First-principles data

## the reaction cyclo[C(CH(CH2)2)CCHC(CH3)(O)CCH]* → cyclo[C(CH(CH)(CH2))CCHC(CH3)(O)CCH]* + H* on Ru(10-15)
r2SCAN+rVV10//rev-vdW-DF2 results
remark: not checked against measurements
reaction energy (each species adsorbed separately): -0.43 eV

## BO_ads → B_ads + O_ads on Al3Sc(111), Al/Sc-terminated
rev-vdW-DF2 results
remark: not checked against measurements; the surface itself rearranges; an adsorbed atom has sunk below the surface
reaction energy (each species adsorbed separately): -0.87 eV

## the reaction SiHCl3* → SiHCl2* + Cl* on Si-terminated hexagonal MoSi2(10-11)
optB88-vdW//rev-vdW-DF2 results
remark: not checked against measurements
reaction energy (each species adsorbed separately): -0.67 eV

## surface reaction SiH4_ads → SiH3_ads + H_ads on Ir(111) with 7.8 × 10¹⁴ cm⁻² of preadsorbed Si, surface cell area 1.03 nm²
optB88-vdW//rev-vdW-DF2 results
remark: not checked against measurements
reaction energy (each species adsorbed separately): -0.93 eV

## reaction Mo((CH3)3CN)* + O* → Mo(CH3C(CH2)(CH3)N)* + OH* on Mo(111)
rev-vdW-DF2 results
remark: this method puts whole depositions too far uphill
reaction energy (each species adsorbed separately): 0.53 eV

## bare W(110), reaction MoOCl4 → MoOCl3* + Cl* at a full inhibitor layer of bis(dimethylamino)dimethylsilane (bound by SiMe2(NMe2)2 → SiC4H12N* + C2H6N*; 1.3 per nm²), less one molecule per cell,, 1.48 nm² cell
optB88-vdW//r2SCAN+rVV10 results
remark: not checked against measurements
reaction energy (from the separated reactants to the adsorbed products): -6.51 eV

## otherwise H-passivated 4H-SiC(000-1) surface with bilayer-high steps, reaction PH2* → PH* + H* (decomposition of an adsorbed fragment; the group's H moves to a surface Si atom that is two bonds from its site) at two neighbouring atoms of a step's edge (Si-PH2 and bare Si), 2.62 nm² surface cell
ωB97M-V//r2SCAN+rVV10 results
remark: not checked against measurements
reaction energy: -0.41 eV

## bond scission in adsorbed SiH2I yielding SiH2* + I* on the Si/Ti-terminated (131) plane of the C54 polymorph of TiSi2 (Miller indices for a < b < c)
r2SCAN+rVV10//rev-vdW-DF2 results
remark: not checked against measurements
reaction energy (each species adsorbed separately): -0.92 eV

## a-HfO2 slab with 6.7 surface OH per nm², reaction O-H* + HfCp(NMe2)3 → O-Hf(C5H5)(NMe2)2* + HNMe2 (HfCp(NMe2)3 = (cyclopentadienyl)tris(dimethylamido)hafnium) at a full inhibitor layer of ethanethiol (bound by EtSH + OH* → C2H5S* + H2O; 3.3 per nm²), less one molecule per cell,, 1.19 nm² supercell
HSE06-D3(BJ)//r2SCAN+rVV10 results
remark: not checked against measurements; one patch of a glass that a learned potential made
reaction energy (from the separated reactants to the separated products): -1.44 eV

## amorphous SiO2 with 4.1 OH per nm², reaction O-[C8H11O2Si]* + Ru(EtCp)2 → O-Ru(EtCp)* + [C8H11O2Si]EtCp (Ru(EtCp)2 = bis(ethylcyclopentadienyl)ruthenium) at a full inhibitor layer of trimethoxy(phenyl)silane (bound by SiPh(OMe)3 + H* → SiC8H11O2* + CH4O; 2.1 per nm²), 1.45 nm² cell
rev-vdW-DF2//r2SCAN+rVV10 results
remark: not checked against measurements; one patch of a glass that a learned potential made; the slab has a lower form
reaction energy (from the separated reactants to the adsorbed products): 2.12 eV

## reaction SiC* → C* + Si* on Si-terminated tetragonal WSi2(112)
optB88-vdW//rev-vdW-DF2 results
remark: not checked against measurements; the surface itself rearranges
reaction energy (each species adsorbed separately): 0.77 eV

## the reaction Ta(NH)F3* → Ta(HF)NF2* on N-terminated ε-TaN(10-11)
optB88-vdW//rev-vdW-DF2 results
remark: this method puts whole depositions too far uphill
reaction energy (each species adsorbed separately): 1.69 eV

## the reaction AlH2(CH3)* → AlH(CH3)* + H* on Al-terminated RuAl(100)
rev-vdW-DF2 results
remark: this method puts whole depositions too far uphill
reaction energy (each species adsorbed separately): 0.83 eV

## reaction Rh(MeCp)(chd)* + O* → Rh(cyclo[CH2CHCHCHCHCH])(MeCp)* + OH* on Rh(211), chd: 1,3-cyclohexadiene
rev-vdW-DF2 results
remark: this method puts whole depositions too far uphill; a bond is so stretched that an adsorbate may be little more than its pieces
reaction energy (each species adsorbed separately): -2.21 eV

## surface reaction Al(CH3)2I_ads → Al(CH3)I_ads + CH3_ads on Al3Ta(110), Al termination
optB88-vdW//rev-vdW-DF2 results
remark: this method puts whole depositions too far uphill
reaction energy (each species adsorbed separately): 0.20 eV

## H–I bond cleavage in adsorbed HI, leaving H* and I*, on TaSi2(10-12) with Si termination
r2SCAN+rVV10//rev-vdW-DF2 results
remark: not checked against measurements; the surface itself rearranges
reaction energy (each species adsorbed separately): -1.85 eV

## amorphous WO3 with 4.1 OH per nm² (a model of tungsten's native oxide), reaction O-[C5H13O2Si]* + Hf(NMe2)4 → O-Hf(NMe2)3* + [C5H13O2Si]NMe2 (Hf(NMe2)4 = tetrakis(dimethylamido)hafnium) at a full inhibitor layer of trimethoxy(propyl)silane (bound by Si(nPr)(OMe)3 + H* → SiC5H13O2* + CH4O; 2.0 per nm²), less one molecule per cell,, 1.46 nm² cell
r2SCAN+rVV10 results
remark: not checked against measurements; one patch of a glass that a learned potential made; the separated products may be too high
reaction energy (from the separated reactants to the separated products): -0.47 eV

## a-Si3N4 with an areal density of 4.3 per nm² for NH2 and 4.3 per nm² for NH, reaction N-H* + MoCl5 → N-MoCl4* + HCl at a full inhibitor layer of acetic acid (bound by AcOH + NH2* → C2H3O2* + NH3; 4.3 per nm²), 1.16 nm² supercell
optB88-vdW//r2SCAN+rVV10 results
remark: not checked against measurements; its edge-sharing tetrahedra may be unusually reactive; one patch of a glass that a learned potential made; the by-product is still bonded; the slab has a lower form
reaction energy (from the separated reactants to an intermediate that still holds the by-product): -0.85 eV

## cleavage of hydrogen from surface-bound CH3CHCH2, with CH3CHCH and H both staying adsorbed, on NbSi2(10-12) terminated by silicon
RPBE//rev-vdW-DF2 results
remark: not checked against measurements
reaction energy (each species adsorbed separately): -0.23 eV

## the reaction CH3C(O)N* → CH2C(O)N* + H* on Cu(111)
rev-vdW-DF2 results
remark: not checked against measurements
reaction energy (each species adsorbed separately): 1.29 eV

## SiH3F* → SiH2F* + H* step on the Si-terminated RhSi(011) slab (MnP prototype, axes b < a < c)
RPBE//rev-vdW-DF2 results
remark: not checked against measurements
reaction energy (each species adsorbed separately): -0.77 eV

## a-Al2O3 slab with 7.2 surface OH per nm², reaction O-H* + AlMe2(OiPr) → O-AlMe2* + iPrOH (AlMe2(OiPr) = isopropoxodimethylaluminium) at a full inhibitor layer of aniline (bound by aniline + OH* → C6H6N* + H2O; 4.5 per nm²), less one molecule per cell,, 1.11 nm² supercell
r2SCAN+rVV10 results
remark: not checked against measurements; one patch of a glass that a learned potential made; the slab has a lower form
reaction energy (from the separated reactants to the adsorbed products): -0.94 eV
reaction energy (from the separated reactants to the separated products): 0.14 eV

## the reaction AlH3Br* + TiBr3* → TiHBr3* + AlH2Br* on Al-terminated Al3Ti(110)
RPBE//rev-vdW-DF2 results
remark: this method puts whole depositions too far uphill; the program warned about an electronic state
reaction energy (each species adsorbed separately): -0.47 eV

## Si(001) surface with a 2×1 surface unit cell and H termination, reaction H* + H* → H2(g) (recombinative desorption) at neighbouring atoms of two dimers in one row (Si-H and Si-H), 2.36 nm² surface cell
ωB97M-V//r2SCAN+rVV10 results
remark: not checked against measurements
reaction energy (to the separated products): 2.71 eV
reaction energy (to the adsorbed products, before desorption): 2.66 eV
desorption energy of the gaseous product: 0.06 eV

## a-Ta2O5 slab with 4.7 surface OH per nm², reaction O-[C4H12NSi]* + Hf(NMe2)4 → O-Hf(NMe2)3* + [C4H12NSi]NMe2 (Hf(NMe2)4 = tetrakis(dimethylamido)hafnium) at a full inhibitor layer of bis(dimethylamino)dimethylsilane (bound by SiMe2(NMe2)2 + H* → SiC4H12N* + C2H7N; 3.1 per nm²), less one molecule per cell,, 1.27 nm² supercell
ωB97M-V//r2SCAN+rVV10 results
remark: not checked against measurements; one patch of a glass that a learned potential made; other bonds change too; the slab has a lower form
reaction energy (from the separated reactants to the adsorbed products): -0.33 eV
reaction energy (from the separated reactants to the separated products): -0.48 eV

## methyl-terminated OSG (SiCOH) with Me/Si ≈ 0.33 (Si30C10O55H30 cell), reaction Si-O + H2 → Si-H + H-O of one molecule with one Si-O bond, for one representative 1.6 Å Si–O bond, attacked Si coordinated by 4 O, leaving O by 2 Si, Si–O–Si angle 164°
PBE0-D3(BJ) on r2SCAN+rVV10 geometries results
remark: the same calculation in r2SCAN+rVV10 missed its lab check on reaction energies; the glass is a bond-switching model
reaction energy (from the free gas and the empty glass, negative if favourable): 1.17 eV

## clean TiN(100), reaction MoOCl4 → MoOCl3* + Cl* at a full inhibitor layer of ethanol (bound by EtOH → C2H5O* + ½ H2; 6.7 per nm²), 1.78 nm² supercell
rev-vdW-DF2//r2SCAN+rVV10 results
remark: not checked against measurements; a product has no bond to the surface, and might desorb
reaction energy (from the separated reactants to the adsorbed products): -1.14 eV

## elementary step MoO(HCl)(NH)* → MoO(NH)* + HCl* on the Mo/N termination of β-Mo2N(001)
rev-vdW-DF2 results
remark: this method puts whole depositions too far uphill
reaction energy (each species adsorbed separately): -0.11 eV

## a-SiC:H with 42 at.% H (modeled as Si40C44H60), reaction Si-H + HCl → Si-Cl + H2 of one molecule with one Si-H bond, evaluated at one typical 1.48 Å bond, with the attacked Si centre forming one Si–H bond (1.48 Å) and three Si–C bonds (1.92, 1.93, 2.03 Å), and the displaced H linked to 1 Si
r2SCAN on r2SCAN+rVV10 geometries results
remark: the same calculation in r2SCAN+rVV10 missed its lab check on reaction energies; the glass is a bond-switching model
reaction energy (from the free gas and the empty glass, with the by-product removed to the gas, negative if favourable): 0.07 eV

## Si0.5Ge0.5(100)-(2×1), with one H on each dimer atom, reaction Ge-H* + BCl3 → Ge-Cl* + BHCl2, 1.22 nm² cell
optB88-vdW//r2SCAN+rVV10 results
remark: not checked against measurements; one random arrangement of the alloy
reaction energy (from the separated reactants to the adsorbed products): -0.49 eV
reaction energy (from the separated reactants to the separated products): -0.17 eV
desorption energy of the gaseous product: 0.32 eV